NiCuAl (Cmcm), (010) surface, 5.9 Å film by DFT-PBEsol (remark: doubtful) → density of states N(E) averaged over approximately E<sub>F</sub> ± 0.2 eV 0.520 states/eV per atom
rock-salt indium(III) arsenide by hybrid DFT (HSE06) → density of states N(E) averaged over approximately E<sub>F</sub> ± 0.2 eV 0.494 states/eV per atom, mean magnitude of the group velocity on the Fermi surface 8.722 10⁵ m/s